Computed values

Li₃As(112̄0) surface (P6/mmm, no. 191), 11.3 Å thin film by GGA-PBE -> CBM depth below vacuum 3.10 eV